Calculated properties

* CrAgF6 [P-1]: r2SCAN+U nearest neighbours (Cr–F) 1.78 Å, nearest neighbours (Ag–F) 2.10 Å
* Hf2SnN [R3m]: DFT-r2SCAN nearest neighbours (Hf–N) 2.25 Å, nearest neighbours (Hf–Sn) 3.02 Å
* SiNCl [Pca2_1]: r2SCAN+rVV10 nearest neighbours (Si–N) 1.72 Å, nearest neighbours (Si–Cl) 2.03 Å
* Heusler InHfPd2: DFT-r2SCAN nearest neighbours (Pd–Hf) 2.83 Å, nearest neighbours (Pd–In) 2.83 Å